r²SCAN ΔSCF on r²SCAN+rVV10 geometries run on am-InGaZnO4 with a surface OH concentration of 6.9 per nm², surface Ga atom (bonded to 3 O, and to Cl of the adsorbate; 1.3 Å below the adsorbate-free surface's top heavy atom) beside reacted Si2Cl6 (split into Cl5Si2 (on O) and Cl (on Ga)), coverage = 0.86/nm2 (remark: its lab check passed, but had no case like this; one small patch, and a learned potential made the glass; the surface is metastable, as it has a lower form; other products may be lower) finished: Ga 2p3/2 core-level shift with respect to the substrate line = 0.76 eV, initial-state Ga 2p3/2 chemical shift referenced to the substrate signal = 0.52 eV, final-state (screening) contribution to the Ga 2p3/2 binding energy shift from the substrate line = 0.24 eV
PBEsol ΔSCF on r²SCAN+rVV10 geometries run on amorphous Si3N4 with areal densities of 4.3 × 10¹⁴ NH2/cm² and 4.3 × 10¹⁴ NH/cm², Ga atom (bonded to 3 C, and to N of the surface) of intact adsorbed GaEt3, coverage = 0.86/nm2 (remark: not checked against measurements; one small patch, and a learned potential made the glass; the surface is metastable, as it has a lower form) finished: core-level Ga 2p3/2 binding-energy shift (relative to Ga bonded to 3 C in gaseous GaEt3) = -2.74 eV
RPBE ΔSCF on r²SCAN+rVV10 geometries run on gaseous tris(diethylamido)gallium (Ga(NEt2)3), Ga atom (bonded to 3 N), molecule in vacuo (remark: its lab check passed, but lacked some of these elements) finished: Ga 2p3/2 BE shift vs. Ga with 3 C neighbors in gaseous Me3Ga = -0.75 eV
r²SCAN ΔSCF on r²SCAN+rVV10 geometries run on clean β-Ga2O3(010) surface, surface Ga atom (bonded to 3 O, and to Cl of the adsorbate; 0.1 Å below the adsorbate-free surface's top heavy atom; one of 2 alike) beside the adsorbed product of the step HfCl4 → HfCl3* + Cl*, coverage = 0.73/nm2 (remark: its lab check passed, but had no case like this; the surface is metastable, as it has a lower form; the product may have lower forms) finished: Ga 2p3/2 core-level shift with respect to the substrate line = 0.65 eV, initial-state Ga 2p3/2 chemical shift referenced to the substrate signal = 0.77 eV, final-state (screening) contribution to the Ga 2p3/2 binding energy shift from the substrate line = -0.12 eV
HSE06 ΔSCF on r²SCAN+rVV10 geometries run on silanol-terminated SiO2 (α-cristobalite, (101) face) with 4.9 single ≡Si–OH sites per nm², Ga atom (bonded to 3 C, and to O of the surface) of intact adsorbed GaEt3, coverage = 0.61/nm2 (remark: not checked against measurements) finished: core-level Ga 2p3/2 binding-energy shift (relative to Ga bonded to 3 C in gaseous GaEt3) = -1.14 eV
r²SCAN ΔSCF on r²SCAN+rVV10 geometries run on clean NiAl(110), Ga atom (in C2H6Ga; bonded to 2 C, and to 2 Ni of the surface) of reacted GaMe3 (split into C2H6Ga (on Ni) and CH3 (on Al and Ni)), coverage = 1.08/nm2 (remark: not checked against measurements; other products may be lower) finished: core-level Ga 2p3/2 binding-energy shift (relative to Ga bonded to 3 C in gaseous GaMe3, after adding the adsorbate-free surface's work function) = -2.19 eV, initial-state part of the Ga 2p3/2 shift (relative to Ga bonded to 3 C in gaseous GaMe3, after adding the adsorbate-free surface's work function) = 0.93 eV, final-state (screening) part of the Ga 2p3/2 shift (relative to Ga bonded to 3 C in gaseous GaMe3, after adding the adsorbate-free surface's work function) = -3.12 eV
r²SCAN ΔSCF on r²SCAN+rVV10 geometries run on bare RuAl(110), Ga atom (bonded to 3 C, and to 2 Ru and Al of the surface) of intact adsorbed GaMe3, coverage 1.00 per nm² (remark: not checked against measurements; at best metastable, as a reacted form is lower) finished: core-level Ga 2p3/2 binding-energy shift (relative to Ga bonded to 3 C in gaseous GaMe3, after adding the adsorbate-free surface's work function) = -2.24 eV, initial-state part of the Ga 2p3/2 shift (relative to Ga bonded to 3 C in gaseous GaMe3, after adding the adsorbate-free surface's work function) = 0.60 eV, final-state (screening) part of the Ga 2p3/2 shift (relative to Ga bonded to 3 C in gaseous GaMe3, after adding the adsorbate-free surface's work function) = -2.84 eV
HSE06 ΔSCF on r²SCAN+rVV10 geometries run on a-Al2O3 (7.2 F/nm²), Ga atom (in C2H6Ga; bonded to 2 C, and to F of the surface) of reacted GaMe3 (split into C2H6Ga (on F) and CH3 (on Al)), coverage = 0.90/nm2 (remark: not checked against measurements; one small patch, and a learned potential made the glass; the surface is metastable, as it has a lower form; other products may be lower) finished: Ga 2p3/2 BE shift vs. Ga with 3 C neighbors in gaseous Me3Ga = 2.47 eV
r²SCAN ΔSCF on r²SCAN+rVV10 geometries run on clean TiN(100), Ga atom (bonded to 3 C, and to N of the surface) of intact adsorbed GaEt3, coverage = 0.86/nm2 (remark: not checked against measurements; the hole is probably overscreened in this small cell) finished: core-level Ga 2p3/2 binding-energy shift (relative to Ga bonded to 3 C in gaseous GaEt3, after adding the adsorbate-free surface's work function) = -2.72 eV, final-state (screening) part of the Ga 2p3/2 shift (relative to Ga bonded to 3 C in gaseous GaEt3, after adding the adsorbate-free surface's work function) = -2.14 eV
r²SCAN ΔSCF on r²SCAN+rVV10 geometries run on bare GaAs(110), surface Ga atom (bonded to 3 As, and to O of the adsorbate; 0.5 Å below the adsorbate-free surface's top heavy atom) beside intact adsorbed MeOH, coverage 0.74 per nm² (remark: its lab check passed, but had no case like this) finished: Ga 2p3/2 core-level shift with respect to the substrate line = 0.19 eV, initial-state Ga 2p3/2 chemical shift referenced to the substrate signal = -0.17 eV, final-state (screening) contribution to the Ga 2p3/2 binding energy shift from the substrate line = 0.36 eV
r²SCAN ΔSCF on r²SCAN+rVV10 geometries run on bare Rh(111) surface, Ga atom (in C2H5Ga; bonded to C, and to 3 Rh of the surface) of reacted GaEt3 (split into C2H5Ga (on Rh) and 2 × C2H5 (on Rh)), coverage = 1.01/nm2 (remark: not checked against measurements; other products may be lower) finished: core-level Ga 2p3/2 binding-energy shift (relative to Ga bonded to 3 C in gaseous GaEt3, after adding the adsorbate-free surface's work function) = -1.56 eV, initial-state part of the Ga 2p3/2 shift (relative to Ga bonded to 3 C in gaseous GaEt3, after adding the adsorbate-free surface's work function) = 1.47 eV, final-state (screening) part of the Ga 2p3/2 shift (relative to Ga bonded to 3 C in gaseous GaEt3, after adding the adsorbate-free surface's work function) = -3.03 eV
PBEsol ΔSCF on r²SCAN+rVV10 geometries run on bare GaN(10-10), surface Ga atom (bonded to 3 N, and to N of the adsorbate; 0.1 Å below the adsorbate-free surface's top heavy atom) beside intact adsorbed aniline, coverage 1.01 per nm² (remark: its lab check passed, but had no case like this) finished: Ga 2p3/2 core-level shift with respect to the substrate line = 0.30 eV